Relaxed structures from a DFT study of interstitial O near the interface of SiO2 on the polar faces of 4H-SiC (model 3)

They can include metastable forms and reference structures, such as a clean host or a free molecule. Learned potentials proposed many of the starting structures, and made any amorphous part.

A periodic cell (C91H8O63Si119, charge +1, net moment 1 μB), relaxed in r2SCAN:
281
Lattice="11.0972 0 0 -0.4268 11.089 0 -0.2774 0.1456 26.3739" pbc="T T T"
C 4.128 4.509 0.606
C 3.277 7.497 0.577
C 0.037 0.061 0.735
C 8.033 0.798 0.658
C 5.031 1.537 0.686
C 1.963 2.187 0.732
C 10.131 3.021 0.717
C 7.135 3.772 0.671
C 1.158 5.229 0.732
C 6.314 6.719 0.748
C 5.51 9.657 0.662
C 9.299 5.976 0.78
C 0.333 8.182 0.776
C 8.51 8.991 0.804
C 2.418 10.427 0.822
Si 3.72 2.767 1.226
Si 9.767 1.273 1.264
Si 6.74 2.037 1.299
Si 0.722 3.511 1.327
Si 8.847 4.253 1.31
Si 5.853 4.993 1.298
Si 2.868 5.752 1.257
Si 8.029 7.214 1.331
Si 5.014 7.953 1.287
Si 4.194 10.896 1.27
Si -0.106 6.466 1.356
Si 2.027 8.665 1.361
Si 10.225 9.454 1.394
Si 7.174 10.195 1.355
Si 1.615 0.552 1.613
C 9.73 1.285 3.19
C 6.729 2.03 3.19
C 3.723 2.771 3.154
C 0.748 3.507 3.218
C 8.857 4.246 3.206
C 5.862 4.99 3.188
C 2.885 5.742 3.169
C -0.096 6.469 3.24
C 8.019 7.226 3.219
C 5.011 7.951 3.186
C 2.039 8.678 3.247
C 7.168 10.172 3.229
C 4.17 10.898 3.187
C 10.177 9.435 3.272
C 1.613 0.553 3.4
Si 6.303 0.307 3.837
Si 8.439 2.519 3.829
Si 5.439 3.266 3.809
Si 2.459 4.013 3.818
Si 7.579 5.485 3.83
Si 4.585 6.226 3.821
Si 6.725 8.441 3.838
Si 3.744 9.178 3.848
Si 3.345 1.058 3.873
Si 0.308 1.804 3.899
Si 10.564 4.747 3.852
Si 1.61 6.954 3.861
Si 9.725 7.706 3.872
Si 0.765 9.896 3.937
Si 8.879 10.663 3.865
C 6.304 0.302 5.732
C 8.44 2.522 5.731
C 5.445 3.265 5.71
C 2.462 4.011 5.723
C 10.574 4.75 5.749
C 7.582 5.485 5.729
C 4.588 6.224 5.719
C 6.725 8.436 5.735
C 3.74 9.181 5.743
C 3.329 1.055 5.76
C 0.32 1.799 5.781
C 1.611 6.961 5.755
C 9.722 7.706 5.765
C 0.761 9.912 5.81
C 8.872 10.658 5.761
Si 6.726 2.03 6.342
Si 5.869 4.993 6.34
Si 1.611 0.564 6.398
Si 9.715 1.295 6.385
Si 3.742 2.783 6.356
Si 0.759 3.525 6.381
Si 8.868 4.252 6.357
Si 2.888 5.731 6.367
Si -0.094 6.476 6.387
Si 8.012 7.209 6.366
Si 5.016 7.944 6.359
Si 2.041 8.679 6.4
Si 10.146 9.426 6.412
Si 7.159 10.157 6.365
Si 4.173 10.901 6.368
C 6.723 2.027 8.227
C 3.733 2.785 8.238
C 8.877 4.256 8.245
C 5.867 4.995 8.228
C 5.011 7.941 8.246
C 4.163 10.898 8.247
C 1.603 0.567 8.294
C 9.717 1.291 8.269
C 0.761 3.526 8.274
C 2.882 5.736 8.259
C -0.091 6.485 8.281
C 8.018 7.211 8.254
C 2.031 8.685 8.289
C 10.147 9.432 8.309
C 7.16 10.148 8.255
Si 7.159 3.762 8.833
Si 10.991 0.07 8.941
Si 8.006 0.789 8.865
Si 5 1.543 8.85
Si 2.042 2.296 8.911
Si 10.154 3.013 8.889
Si 4.156 4.501 8.874
Si 1.18 5.251 8.915
Si 9.303 5.986 8.892
Si 6.31 6.723 8.863
Si 3.307 7.454 8.908
Si 8.447 8.924 8.925
Si 5.444 9.663 8.869
Si 2.458 10.411 8.902
Si 0.328 8.204 8.952
C 7.991 0.773 10.747
C 4.98 1.542 10.727
C 7.161 3.764 10.699
C 6.318 6.729 10.742
C 5.437 9.654 10.749
C 2.048 2.305 10.82
C 10.161 3.004 10.785
C 4.148 4.508 10.765
C 1.175 5.255 10.819
C 9.318 5.986 10.788
C 3.293 7.46 10.812
C 8.457 8.914 10.844
C 2.452 10.419 10.789
C -0.111 0.081 10.869
C 0.328 8.218 10.882
Si 6.698 2.032 11.264
Si 8.876 4.249 11.332
Si 5.873 5.003 11.299
Si 1.624 0.576 11.432
Si 9.652 1.305 11.446
Si 3.763 2.797 11.444
Si 0.762 3.531 11.436
Si 2.879 5.736 11.446
Si 8.02 7.167 11.446
Si 5.015 7.93 11.381
Si 7.137 10.129 11.387
Si 4.17 10.897 11.365
Si -0.087 6.484 11.495
Si 2.041 8.723 11.488
Si 10.148 9.452 11.543
C 6.612 2.01 13.065
C 5.855 5.013 13.116
C 8.905 4.229 13.162
C 4.205 10.88 13.24
C 1.709 0.595 13.296
C 0.799 3.582 13.335
C 5.006 7.889 13.255
C 7.069 10.051 13.256
C 9.296 1.231 13.376
C 3.793 2.814 13.418
C 2.891 5.751 13.371
C -0.061 6.485 13.445
C 8.026 7.113 13.378
C 2.064 8.77 13.416
C 10.148 9.5 13.514
Si 6.306 0.325 13.766
Si 3.441 1.034 13.902
Si 8.118 2.687 13.869
Si 5.594 3.339 13.88
Si 10.518 4.73 13.941
Si 7.524 5.277 13.899
Si 4.63 6.172 13.861
Si 6.698 8.322 13.86
Si 0.698 1.91 14.041
Si 2.502 4.054 14.024
Si 1.68 7.048 14.033
Si 3.84 9.178 13.955
Si 8.655 10.563 14.024
Si 9.711 7.698 14.053
Si 0.826 10.059 14.13
O 10.286 1.461 14.353
C 7.079 3.744 15.117
O 6.463 0.573 15.373
O 3.576 0.856 15.517
O 4.787 5.931 15.476
H 9.667 7.662 15.533
O 6.655 8.207 15.485
O 1.012 1.933 15.609
O 10.191 4.618 15.559
O 1.987 7.323 15.633
O 4.216 9.181 15.576
O 2.415 3.997 15.697
O 8.397 10.579 15.658
O 1.085 10.396 15.758
H 7.093 3.712 16.201
Si 5.495 8.725 16.499
Si 7.069 11.073 16.473
Si 2.522 0.34 16.638
Si 1.621 2.94 16.692
Si 10.625 4.896 17.094
Si 4.614 6.022 17.08
O 0.423 6.199 17.166
Si 1.858 6.86 17.182
O 6.233 9.936 17.285
O 7.899 1.165 17.477
O 2.322 1.757 17.539
O 3.077 5.863 17.53
O 5.111 7.517 17.501
O 0.476 3.664 17.572
O 5.413 4.835 17.805
O 2.701 10.533 17.834
O 9.434 5.315 18.106
O 1.828 7.871 18.434
Si 7.575 1.655 18.965
O 6.982 3.156 18.97
Si 5.673 4.077 19.211
O 10.523 7.58 19.444
Si 9.665 6.186 19.488
Si 2.578 10.5 19.452
O 6.522 0.657 19.702
O 4.43 3.146 19.665
Si 0.905 8.205 19.737
O 8.972 1.637 19.786
O 3.823 9.554 19.917
O 1.14 9.816 19.859
O 8.19 6.585 19.986
O 3.079 0.875 20.15
O 5.962 5.194 20.341
O 10.481 5.142 20.435
O 5.915 7.851 20.49
Si 3.845 2.142 20.81
Si 6.783 6.517 20.774
Si 4.787 8.887 21.032
O 1.372 7.607 21.178
Si 6.278 0.567 21.317
Si 9.042 1.683 21.396
O 5.053 1.536 21.708
O 2.92 3.001 21.813
O 5.566 10.124 21.756
O 9.375 3.179 21.869
Si 10.362 4.452 21.889
O 10.143 0.666 21.99
O 7.615 1.177 21.998
O 3.849 8.049 22.042
O 2.754 5.65 22.11
Si 2.477 7.237 22.299
O 7.132 6.369 22.353
O 0.681 4.053 22.527
Si 2.283 4.206 22.668
O 9.666 5.54 22.836
O 8.744 9.646 23.245
Si 8.263 6.001 23.436
Si 9.511 11.063 23.428
O 2.026 7.587 23.857
O -0.116 11.02 24.103
O 2.701 4.18 24.25
O 8.672 7.292 24.3
Si 8.062 8.752 24.409
O 9.049 0.835 24.463
O 7.75 4.944 24.517
O 6.456 8.629 24.515
O 5.274 4.114 24.611
O 7.171 2.446 24.653
O 3.963 9.12 24.675
O 5.966 11.118 24.655
O 4.095 6.406 24.756
Si 3.181 7.733 25.036
Si 3.924 4.825 25.112
Si 7.605 1.002 25.174
Si 6.759 3.883 25.192
Si 5.388 9.687 25.175
Si 0.816 0.398 25.55
O 1.375 1.971 25.701
O 8.547 9.447 25.782
O 1.759 10.577 25.783
H 4.761 1.666 25.961
H 9.886 3.191 25.992
H 0.828 5.368 26.007
H 6.058 6.861 26.027
H 9.055 6.138 26.065
H 0.051 8.338 26.052

A periodic cell (C91H8O63Si119, net moment 2 μB), relaxed in r2SCAN:
281
Lattice="11.0972 0 0 -0.4268 11.089 0 -0.2774 0.1456 26.3739" pbc="T T T"
C 4.123 4.504 0.593
C 3.273 7.491 0.582
C 0.037 0.059 0.736
C 8.032 0.795 0.663
C 5.029 1.532 0.688
C 1.959 2.19 0.74
C 10.129 3.018 0.717
C 7.134 3.771 0.668
C 1.155 5.226 0.733
C 6.313 6.715 0.749
C 5.509 9.652 0.669
C 9.298 5.972 0.781
C 0.333 8.178 0.779
C 8.509 8.99 0.807
C 2.414 10.416 0.828
Si 3.717 2.76 1.218
Si 9.771 1.268 1.26
Si 6.738 2.034 1.296
Si 0.726 3.503 1.321
Si 8.848 4.248 1.306
Si 5.849 4.987 1.29
Si 2.867 5.745 1.252
Si 8.03 7.21 1.327
Si 5.012 7.947 1.287
Si 4.189 10.89 1.268
Si -0.104 6.461 1.352
Si 2.029 8.663 1.36
Si 10.229 9.452 1.39
Si 7.174 10.191 1.357
Si 1.624 0.549 1.605
C 9.732 1.279 3.19
C 6.729 2.024 3.19
C 3.725 2.764 3.153
C 0.749 3.501 3.219
C 8.857 4.239 3.205
C 5.861 4.983 3.184
C 2.886 5.733 3.169
C -0.095 6.462 3.24
C 8.019 7.219 3.218
C 5.012 7.944 3.189
C 7.168 10.166 3.232
C 4.171 10.891 3.188
C 2.041 8.669 3.25
C 10.178 9.428 3.271
C 1.616 0.546 3.398
Si 6.303 0.301 3.836
Si 8.442 2.511 3.824
Si 5.439 3.258 3.806
Si 2.461 4.003 3.815
Si 10.567 4.738 3.847
Si 7.579 5.478 3.824
Si 4.586 6.217 3.819
Si 6.726 8.434 3.836
Si 3.745 9.171 3.848
Si 3.347 1.05 3.871
Si 0.313 1.795 3.893
Si 1.613 6.946 3.858
Si 9.728 7.698 3.865
Si 0.77 9.888 3.93
Si 8.882 10.655 3.86
C 6.306 0.294 5.735
C 8.442 2.511 5.729
C 5.448 3.255 5.712
C 2.467 3.998 5.724
C 10.576 4.739 5.747
C 7.583 5.475 5.726
C 4.592 6.216 5.72
C 6.727 8.428 5.735
C 3.745 9.174 5.747
C 3.335 1.044 5.761
C 0.325 1.786 5.778
C 1.615 6.95 5.755
C 9.724 7.694 5.759
C 0.766 9.9 5.807
C 8.874 10.648 5.757
Si 6.73 2.022 6.342
Si 8.869 4.242 6.348
Si 5.872 4.983 6.339
Si 1.617 0.551 6.392
Si 9.718 1.284 6.377
Si 3.748 2.771 6.359
Si 0.762 3.512 6.375
Si 2.892 5.72 6.363
Si -0.092 6.464 6.379
Si 8.014 7.199 6.359
Si 5.019 7.935 6.36
Si 2.046 8.669 6.398
Si 10.149 9.414 6.4
Si 7.163 10.148 6.362
Si 4.177 10.894 6.374
C 6.731 2.016 8.231
C 3.743 2.767 8.245
C 8.877 4.244 8.237
C 5.871 4.981 8.231
C 8.022 7.199 8.248
C 1.615 0.55 8.288
C 9.724 1.277 8.261
C 0.767 3.509 8.269
C 2.889 5.721 8.255
C -0.087 6.471 8.275
C 5.016 7.931 8.25
C 2.042 8.672 8.289
C 10.152 9.415 8.293
C 7.166 10.138 8.255
C 4.172 10.89 8.261
Si 7.164 3.749 8.834
Si -0.095 0.05 8.917
Si 8.014 0.778 8.862
Si 5.017 1.534 8.869
Si 2.049 2.278 8.91
Si 10.153 3.003 8.873
Si 4.157 4.487 8.876
Si 1.187 5.236 8.904
Si 9.303 5.972 8.881
Si 6.314 6.712 8.858
Si 3.312 7.436 8.912
Si 0.337 8.193 8.937
Si 8.452 8.912 8.915
Si 5.453 9.653 8.878
Si 2.466 10.397 8.911
C 8.012 0.766 10.749
C 7.168 3.751 10.709
C 6.322 6.716 10.736
C 5.014 1.532 10.764
C 2.054 2.282 10.818
C 10.153 2.991 10.764
C 4.147 4.487 10.767
C 1.179 5.238 10.799
C 9.318 5.972 10.779
C 3.303 7.43 10.821
C 8.464 8.9 10.834
C 5.453 9.645 10.763
C 2.466 10.4 10.808
C -0.52 11.139 10.83
C 0.342 8.205 10.855
Si 6.734 2.023 11.296
Si 8.88 4.242 11.328
Si 5.869 4.992 11.288
Si 1.624 0.554 11.44
Si 9.701 1.271 11.392
Si 0.755 3.515 11.411
Si 8.023 7.158 11.437
Si 5.025 7.916 11.385
Si 7.16 10.126 11.393
Si 4.183 10.882 11.387
Si 3.769 2.778 11.455
Si 2.871 5.703 11.467
Si -0.079 6.475 11.459
Si 2.054 8.688 11.493
Si 10.161 9.426 11.517
C 5.842 5.009 13.097
C 6.741 2.011 13.159
C 8.897 4.243 13.206
C 1.628 0.585 13.323
C 9.673 1.258 13.339
C 0.728 3.52 13.28
C 5.025 7.884 13.255
C 7.147 10.101 13.269
C 4.206 10.88 13.262
C 3.813 2.779 13.422
C 2.857 5.68 13.416
C -0.066 6.487 13.352
C 8.026 7.109 13.365
C 2.082 8.711 13.428
C 10.167 9.45 13.481
Si 8.406 2.555 13.671
Si 6.327 0.308 13.801
Si 3.383 1.02 13.912
Si 0.293 1.806 13.866
Si 5.621 3.341 13.882
Si 10.56 4.772 13.934
Si 7.503 5.304 13.886
Si 4.606 6.152 13.862
Si 6.729 8.341 13.858
Si 2.413 3.917 14.027
Si 9.727 7.669 14.023
Si 3.849 9.158 13.957
Si 8.788 10.622 14.015
Si 1.629 6.983 14.052
Si 0.825 9.986 14.077
C 6.883 4.015 15.204
O 6.444 0.527 15.408
O 3.477 0.817 15.523
O 0.133 1.914 15.469
O 10.373 4.892 15.52
O 4.787 5.935 15.473
H 9.705 7.638 15.501
O 6.662 8.208 15.478
O 2.159 3.601 15.638
O 4.206 9.145 15.582
O 8.448 10.648 15.638
O 1.676 7.141 15.683
O 1.048 10.239 15.711
H 7.009 3.914 16.274
Si 1.103 2.677 16.542
Si 5.501 8.709 16.504
Si 7.097 11.054 16.482
Si 2.454 0.151 16.591
Si 4.581 6.029 17.078
O 9.031 3.57 17.231
Si 10.276 4.736 17.194
O 1.778 1.432 17.312
Si 1.691 6.666 17.256
O 6.276 9.897 17.285
O 7.888 1.137 17.485
O 3.05 5.81 17.462
O 5.092 7.517 17.506
O 0.243 3.484 17.59
O 0.395 5.854 17.569
O 5.421 4.868 17.797
O 2.786 10.518 17.806
O 9.203 5.774 18.012
O 1.776 7.823 18.4
Si 7.612 1.71 18.947
O 6.968 3.185 19.006
Si 5.689 4.138 19.213
Si 9.598 6.406 19.444
Si 2.622 10.555 19.422
O 10.482 7.783 19.501
O 6.552 0.709 19.7
O 4.419 3.242 19.664
Si 0.918 8.251 19.718
O 9 1.657 19.776
O 1.203 9.856 19.827
O 3.869 9.65 19.931
O 3.09 0.965 20.051
O 8.197 6.8 20.146
O 10.389 5.247 20.309
O 6.001 5.268 20.32
O 5.871 7.909 20.546
Si 3.838 2.212 20.776
Si 6.766 6.596 20.828
Si 4.791 8.984 21.075
O 1.39 7.643 21.162
Si 6.293 0.651 21.306
Si 9.063 1.738 21.379
O 5.035 1.592 21.678
O 2.893 3.05 21.782
O 9.452 3.228 21.816
Si 10.351 4.567 21.768
O 5.593 10.214 21.785
O 10.124 0.688 21.997
O 7.615 1.294 21.992
O 2.854 5.727 22.091
O 3.819 8.19 22.085
Si 2.49 7.3 22.292
O 0.696 4.252 22.41
O 7.034 6.382 22.422
Si 2.296 4.297 22.611
O 9.613 5.608 22.742
O 8.735 9.653 23.249
Si 8.235 6.012 23.427
Si 9.497 11.075 23.427
O 2.019 7.596 23.86
O -0.13 11.028 24.103
O 2.696 4.225 24.203
O 8.653 7.288 24.315
Si 8.055 8.755 24.411
O 9.034 0.842 24.466
O 7.792 4.913 24.506
O 6.447 8.634 24.517
O 5.283 4.148 24.6
O 7.137 2.438 24.662
O 3.951 9.132 24.694
O 5.955 11.119 24.666
O 4.097 6.426 24.762
Si 3.17 7.742 25.042
Si 3.919 4.841 25.093
Si 7.594 1.001 25.181
Si 6.762 3.889 25.186
Si 5.382 9.688 25.184
Si 0.821 0.399 25.548
O 1.363 1.973 25.694
O 8.54 9.451 25.784
O 1.744 10.554 25.779
H 4.762 1.66 25.962
H 9.885 3.187 25.992
H 0.826 5.365 26.007
H 6.053 6.861 26.027
H 9.054 6.133 26.066
H 0.056 8.334 26.054

A periodic cell (C91H8O63Si119, charge -2), relaxed in r2SCAN:
281
Lattice="11.0972 0 0 -0.4268 11.089 0 -0.2774 0.1456 26.3739" pbc="T T T"
C 8.023 0.804 0.648
C 4.107 4.505 0.591
C 3.262 7.493 0.576
C 0.021 0.066 0.725
C 5.016 1.536 0.684
C 1.944 2.195 0.738
C 10.117 3.025 0.716
C 7.119 3.773 0.674
C 1.142 5.231 0.733
C 6.3 6.718 0.746
C 5.497 9.657 0.66
C 9.286 5.978 0.78
C 0.319 8.182 0.775
C 8.498 8.995 0.792
C 2.394 10.421 0.811
Si 3.703 2.763 1.218
Si 2.856 5.749 1.249
Si 9.756 1.273 1.255
Si 6.727 2.035 1.292
Si 0.714 3.508 1.322
Si 8.833 4.253 1.306
Si 5.834 4.99 1.289
Si 8.017 7.216 1.321
Si 5 7.953 1.28
Si 7.162 10.197 1.342
Si 4.175 10.891 1.256
Si -0.117 6.465 1.353
Si 2.018 8.666 1.351
Si 10.214 9.458 1.381
Si 1.608 0.551 1.594
C 9.72 1.282 3.187
C 6.718 2.025 3.186
C 3.713 2.766 3.152
C 0.737 3.505 3.218
C 8.846 4.243 3.204
C 5.848 4.986 3.183
C 2.875 5.736 3.167
C -0.107 6.465 3.239
C 8.008 7.224 3.213
C 5.001 7.947 3.184
C 2.029 8.673 3.244
C 7.158 10.169 3.222
C 4.157 10.893 3.18
C 10.167 9.432 3.266
C 1.603 0.548 3.389
Si 6.292 0.301 3.833
Si 8.43 2.514 3.826
Si 5.428 3.26 3.807
Si 2.45 4.006 3.817
Si 7.567 5.481 3.825
Si 4.575 6.221 3.82
Si 6.715 8.438 3.834
Si 3.733 9.173 3.846
Si 3.333 1.051 3.87
Si 0.302 1.797 3.894
Si 10.556 4.742 3.851
Si 1.602 6.95 3.859
Si 9.717 7.703 3.866
Si 0.758 9.891 3.93
Si 8.87 10.658 3.859
C 6.295 0.294 5.73
C 8.433 2.513 5.727
C 5.438 3.256 5.71
C 2.456 4.001 5.723
C 10.567 4.741 5.746
C 7.574 5.477 5.724
C 4.581 6.217 5.718
C 6.717 8.43 5.731
C 3.733 9.173 5.744
C 3.322 1.044 5.759
C 0.315 1.788 5.776
C 1.605 6.953 5.753
C 9.714 7.698 5.76
C 0.754 9.902 5.806
C 8.864 10.649 5.755
Si 6.721 2.021 6.346
Si 5.862 4.984 6.343
Si 1.605 0.553 6.402
Si 9.709 1.285 6.383
Si 3.736 2.772 6.363
Si 0.752 3.514 6.383
Si 8.859 4.243 6.356
Si 2.882 5.721 6.37
Si -0.101 6.466 6.386
Si 8.004 7.202 6.365
Si 5.009 7.936 6.364
Si 2.034 8.67 6.405
Si 10.138 9.416 6.411
Si 7.152 10.149 6.368
Si 4.166 10.893 6.377
C 6.723 2.013 8.227
C 3.732 2.767 8.242
C 8.87 4.244 8.236
C 5.862 4.981 8.226
C 8.013 7.201 8.247
C 5.008 7.93 8.25
C 1.601 0.55 8.294
C 9.716 1.276 8.259
C 0.758 3.51 8.27
C 2.879 5.721 8.257
C -0.094 6.472 8.275
C 2.03 8.672 8.293
C 10.143 9.418 8.302
C 7.157 10.138 8.255
C 4.16 10.886 8.256
Si 7.155 3.748 8.841
Si 10.987 0.054 8.945
Si 8.011 0.778 8.876
Si 5.006 1.531 8.87
Si 2.038 2.278 8.923
Si 10.145 2.998 8.887
Si 4.151 4.486 8.884
Si 1.176 5.235 8.918
Si 9.297 5.975 8.889
Si 6.307 6.709 8.869
Si 3.304 7.436 8.921
Si 8.443 8.912 8.93
Si 5.445 9.652 8.886
Si 2.454 10.399 8.921
Si 0.325 8.192 8.956
C 8.011 0.762 10.749
C 5.001 1.525 10.744
C 7.161 3.747 10.7
C 6.317 6.709 10.74
C 2.044 2.282 10.824
C 10.148 2.985 10.765
C 4.145 4.484 10.768
C 1.171 5.235 10.81
C 9.314 5.975 10.77
C 3.297 7.429 10.822
C 8.456 8.899 10.841
C 5.446 9.641 10.764
C 2.452 10.401 10.811
C -0.115 0.059 10.856
C 0.331 8.201 10.873
Si 6.725 2.013 11.299
Si 8.879 4.239 11.333
Si 5.871 4.981 11.31
Si 0.739 3.51 11.434
Si 5.021 7.911 11.396
Si 7.155 10.129 11.41
Si 4.175 10.883 11.391
Si 1.606 0.557 11.462
Si 9.674 1.289 11.471
Si 3.767 2.77 11.459
Si 2.87 5.698 11.474
Si -0.092 6.466 11.488
Si 8.022 7.153 11.452
Si 2.047 8.69 11.503
Si 10.15 9.432 11.546
C 6.722 1.987 13.104
C 8.906 4.248 13.146
C 5.851 4.989 13.118
C 1.611 0.588 13.34
C 0.719 3.517 13.302
C 5.024 7.873 13.259
C 7.141 10.099 13.279
C 4.197 10.872 13.257
C 9.627 1.3 13.412
C 3.807 2.77 13.404
C 2.864 5.674 13.405
C -0.071 6.471 13.397
C 8.025 7.107 13.369
C 2.079 8.711 13.425
C 10.158 9.457 13.509
Si 6.323 0.323 13.797
Si 3.378 1.019 13.909
Si 0.262 1.812 13.916
Si 8.28 2.658 13.898
Si 5.645 3.298 13.883
Si 7.532 5.259 13.89
Si 4.619 6.132 13.872
Si 6.731 8.337 13.869
Si 2.42 3.909 14.016
Si 10.512 4.739 13.96
Si 9.716 7.67 14.043
Si 3.851 9.153 13.96
Si 1.643 6.98 14.052
Si 0.826 9.99 14.098
Si 8.771 10.653 14.054
C 7.129 3.734 15.104
O 6.429 0.532 15.403
O 3.499 0.82 15.515
O 0.191 1.938 15.527
O 4.783 5.907 15.478
H 9.687 7.628 15.521
O 6.655 8.181 15.483
O 2.222 3.607 15.629
O 10.223 4.73 15.55
O 4.213 9.144 15.578
O 1.773 7.17 15.668
O 1.086 10.24 15.729
O 8.417 10.644 15.668
H 7.139 3.753 16.185
Si 5.505 8.708 16.514
Si 7.067 11.101 16.523
Si 2.511 0.146 16.612
Si 1.192 2.698 16.576
Si 4.59 5.998 17.087
Si 10.296 4.655 17.244
Si 1.707 6.657 17.231
O 1.851 1.435 17.334
O 6.277 9.897 17.279
O 9.169 3.385 17.411
O 0.345 5.92 17.395
O 7.868 1.2 17.474
O 3.051 5.779 17.469
O 5.087 7.499 17.498
O 0.445 3.577 17.647
O 5.444 4.841 17.793
O 2.86 10.514 17.813
O 9.256 5.682 18.119
Si 8.345 2.436 18.381
O 1.794 7.794 18.392
O 7.12 3.269 19.045
Si 5.777 4.12 19.214
Si 2.683 10.558 19.436
Si 9.65 6.396 19.499
O 10.525 7.775 19.509
O 6.072 0.559 19.608
O 9.203 1.787 19.611
O 4.521 3.233 19.701
Si 0.955 8.285 19.696
O 1.204 9.892 19.749
O 3.767 9.5 20.006
O 3.12 0.95 20.095
O 8.254 6.81 20.202
O 6.027 5.304 20.296
O 10.46 5.27 20.396
O 5.924 7.939 20.567
Si 3.937 2.179 20.799
Si 6.793 6.613 20.828
Si 6.195 0.605 21.144
Si 4.803 8.974 21.124
Si 9.026 1.733 21.203
O 1.431 7.719 21.161
O 2.914 3.049 21.742
O 7.611 1.212 21.754
O 5.049 1.607 21.817
O 9.367 3.217 21.769
Si 10.336 4.501 21.806
O 10.103 0.718 21.913
O 5.517 10.205 21.885
O 2.748 5.699 22.091
O 3.895 8.07 22.135
Si 2.498 7.289 22.285
O 7.05 6.368 22.429
O 0.663 4.116 22.46
Si 2.271 4.237 22.594
O 9.626 5.532 22.823
O 8.746 9.678 23.228
Si 9.474 11.129 23.346
Si 8.242 6.014 23.438
O 2.009 7.599 23.86
O -0.16 11.093 24.066
O 2.687 4.199 24.198
O 8.676 7.315 24.289
O 9.009 0.857 24.421
Si 8.07 8.78 24.386
O 6.463 8.654 24.522
O 5.266 4.137 24.611
O 7.755 4.976 24.565
O 7.152 2.468 24.653
O 3.948 9.13 24.698
O 5.934 11.143 24.679
O 4.082 6.415 24.765
Si 3.163 7.739 25.027
Si 3.897 4.829 25.082
Si 7.585 1.019 25.154
Si 6.747 3.904 25.19
Si 5.379 9.7 25.164
Si 0.792 0.417 25.522
O 1.345 1.986 25.695
O 8.553 9.459 25.775
O 1.712 10.564 25.763
H 4.749 1.667 25.958
H 9.872 3.196 25.992
H 0.813 5.368 26.007
H 6.042 6.863 26.024
H 9.044 6.139 26.065
H 0.041 8.334 26.051
